Computed values

| Crystal | Symmetry | Case | Functional | Remark | Result |
|---|---|---|---|---|---|
| rhombohedral Pd$_{3}$Tl$_{2}$Se$_{2}$ | R$\bar{3}$m | r2SCAN structure | HSE06 + Boltzmann transport with a constant mean free path | not checked against measurements | three-axis average of the transverse orbital MR at a field-mean free path product of 100 T nm 3.5 %; three-axis average of the transverse orbital MR at a field-mean free path product of 1000 T nm 90 %; ordinary (orbital) longitudinal magnetoresistance averaged over three axes at a field–mean-free-path product of 100 T nm 2.0 %; ordinary (orbital) longitudinal magnetoresistance averaged over three axes at a field–mean-free-path product of 1000 T nm 39 % |
| dangling orbital on arsenic back-bonded to two Ga atoms close to where Al$_{2}$O$_{3}$ meets the As-terminated (001) face of GaAs | - | 0.7 Å into the GaAs from interface 1, the upper As-terminated (001) face of GaAs against Al2O3, total charge 0, reaction: As• + H2 → As-H + H | r²SCAN | one path at one site in one model; a route with other bond changes is lower; the released atom ends up bonded, not free; not checked against measurements | ΔE$_{TS}$ vs. DB⁰ + H$_{2}$(g) 0.64 eV |
| an isolated pair of neutral Fe and Pb atoms | - | lowest electronic state found, spin-unrestricted | scalar-relativistic Hartree-Fock | unlike r2SCAN's | 2M_S at R = 1.2 Å 6; 2M_S at R = 1.3 Å 6; 2M_S at R = 1.4 Å 6; 2M_S at R = 1.5 Å 6; 2M_S at R = 1.6 Å 6 |
| the reaction Co(EtCp)2* → Co(cyclo[C(CHCH3)CHCHCHCH])(EtCp)* + H* on Al/Co-terminated CoAl(110) precovered with 1.9 CH3CH(CH2)CH3 per nm² | - | 1.6 nm² cell | harmonic transition-state theory on RPBE//rev-vdW-DF2 | the program warned about an electronic state; any barrier to entering the layer is left out; may be too fast, as any rise to the separated fragments isn't counted | log10 of the reactive sticking probability at 300 °C, assuming no blocking by the layer -20.3 |